First-principles data

r2SCAN run on CaAuInGa (C2/m), (100) surface, 5.2 Å film finished: density of states within about 0.2 eV of the Fermi level = 0.548 states/eV per atom
r2SCAN run on ordered Hf1.5Zr0.5CN (R3m) finished: density of states within about 0.2 eV of the Fermi level = 0.221 states/eV per atom